optPBE-vdW gives monoclinic ordered Co2AlSi1.5Ge0.5 (Cm) (at p = 5 GPa) an atomic volume of 12 A^3/atom.